Simulation summary

We ran HLE17 on neutral v_{Te} (site 2 of 3) in a sheet of Sb6STe8 (30-site supercell) (remark: doubtful) and found that its electron affinity χ is 5.4 eV. When the (010) monoclinic SrInClBr2 surface (P21/m, No. 11) (14.1 Å slab) is calculated with r2SCAN+SOC, the electron affinity χ is 2.3 eV.